Calculations on cubic TeTi3 [Pm-3n] with SG4 yield a volume per atom of 17 Å³ per atom.

With DFT (r2SCAN), we obtain for substitutional nickel on the zinc site in orthorhombic Ag2Mg5Zn [Pbam] (substitution level 1/4) an a of 5.835 Å, a unit-cell edge length b of 11.17 Å, a lattice parameter c of 4.566 Å, a doped-site bond distance d_avg, averaged over the 8 nearest neighbours of 2.699 Å and a relative variation of the volume per atom of -1.325 %.

Calculations on substitutional gallium on the germanium site in tetragonal Co2Ge2Lu [I4/mmm] (substitution level 1/10) with optPBE-vdW yield a density of states within about 0.4 eV of the Fermi energy of 0.670 states/eV per atom.

Calculations on monoclinic LaMg8Zn4 [C2/m] with r2SCAN+SOC yield a density of states within about 0.4 eV of the Fermi energy of 0.335 states/eV per atom.

Calculations on the (10-10) surface plane of hexagonal Au5Sc [P-62m] (d_slab = 4.3 Å) with SG4 (remark: doubtful) yield a density of states within about 0.2 eV of the Fermi energy of 0.606 states/eV per atom.

With DFT (r2SCAN), we obtain for ferroelectric AsCsH2O4 (remark: doubtful) a hole effective mass (harmonic mean over directions) of 6.455 m0.

Calculations on tetragonal AsCaCu [I4_1md] with r2SCAN+D3(BJ)-ATM+SOC (remark: doubtful: it includes the strain energy of another functional's geometry) yield an E_form of -0.9 eV/atom.

Calculations on a neutral tantalum-on-molybdenum antisite (next to 8 Mo) in tetragonal Mo3Ta [P4/mmm] (supercell size: 32 atoms, chemical potential limit: Ta-rich) with DFT-PBEsol yield a formation energy of -0.5 eV.

With hybrid DFT (HSE06), we obtain for a neutral cadmium vacancy in tetragonal CdS2Zn [P-4m2] (32-atom simulation cell) a calculated highest occupied to lowest unoccupied eigenvalue gap of 0.000 eV.

With DFT-PBEsol, we obtain for the (010) surface plane of monoclinic AlBMn [C2/m] (d_slab = 4.4 Å) a surface energy per unit area of 2.7 J/m^2.

With DFT-PBEsol, we obtain for Rb3Li2I5 [Immm] an E_form of -1.5 eV/atom.

Calculations on the (100) surface plane of tetragonal CN2Ti3 [P4/nmm] (d_slab = 4.5 Å) with DFT-PBEsol yield a density of states within about 0.2 eV of the Fermi energy of 0.434 states/eV per atom.